Calculated properties

We ran r2SCAN meta-GGA on Au3Cu2 [C2/m] and found that its DOS near E_F (about ±0.4 eV) is 0.274 states/eV per atom.
When Ag5PdSn2 [I4/mmm] is calculated with optB88-vdW, the DOS near E_F (about ±0.4 eV) is 0.348 states/eV per atom.
We ran rVV10 on ordered Sn2Se0.5S2.5 [Pm] and found that its DOS near E_F (about ±0.4 eV) is 0.431 states/eV per atom, its max. Γ phonon freq. (computed cell) is 258.4 cm^-1 and its energy of mixing ΔE_mix (reference states: Sn2Se3 and Sn2S3, both in space group R-3m) is -1.218 meV per atom.
When Ir2Co4AlGa5 [I4/mmm] is calculated with DFT (PBEsol), the DOS near E_F (about ±0.4 eV) is 0.451 states/eV per atom, the electron spin polarization in an energy window around E_F is 10.22 %, the Hill-averaged shear modulus G_H is 92.45 GPa, the Young's modulus (Voigt–Reuss–Hill average) is 242.3 GPa, the max. Γ phonon freq. (computed cell) is 348.2 cm^-1 and the maximum local spin moment is 0.276 Bohr magnetons.
We ran mBEEF on cobalt digermanide (CoGe2) [Cmce] (shear strain of +3.6% between the [001] and [100] directions) and found that its DOS near E_F (about ±0.4 eV) is 0.413 states/eV per atom.
When CaCdCu4O6 [Pmm2] (+3% equibiaxial strain in (100), other strain components zero) is calculated with OFR2, the DOS near E_F (about ±0.4 eV) is 0.301 states/eV per atom.
When CoIn4 [I4/mmm] is calculated with DFT-LDA, the DOS near E_F (about ±0.4 eV) is 0.769 states/eV per atom and the max. Γ phonon freq. (computed cell) is 216.8 cm^-1.
We ran MN12-SX on Mg2AgPtSb2 [P-4m2] and found that its DOS near E_F (about ±0.4 eV) is 0.276 states/eV per atom.